At the r2SCAN level, Ca₂NiO₄ (I4/mmm) (spins ferromagnetic) shows a total magnetic moment per atom of 0.1 μB/atom. According to optPBE-vdW, GeO₄Ti (I-4) (on the lattice of SiGeO4) has a median energy of optical transitions of 7.652 eV. According to HSE06, B13C2 (R-3m) has an enthalpy of formation of -0.1 eV/atom. At the r2SCAN level, AgTa (P4/mmm) shows a volume per atom of 17 Å³ per atom. According to PBEsol, BaN₂Zr (I-42d) (remark: without LO-TO splitting) has an ω_max(Γ) of 775 cm-1. At the PBEsol level, triclinic cupric tungstate (at 6 GPa) shows an electronic density of states near the Fermi level (within about 0.4 eV) of 0.561 states/eV per atom. At the WC level, CdS₆Zn₅ (R3) shows a calculated min. direct gap of 1.987 eV. According to r2SCAN+D3(BJ), CHN₅O₃ (Cc) (-0.8% uniaxial strain along [001]) has a strain energy per atom of 0.037 meV/atom and a longitudinal stress in uniaxial tension (+) or compression (−) of -0.127 GPa.